Simulation summary

[PET-OMat-S (machine-learned potential)] monoclinic Ta6Ti2Zr (C2/m): formation energy = 0.07 eV/atom